Calculated properties

Al (Fm-3m), Cu-Ti pair (Cu on Al's site and Ti on Al's site), 108-site supercell
functional: r²SCAN
Cu-Ti distance (in the most stable configuration found): 4.85 Å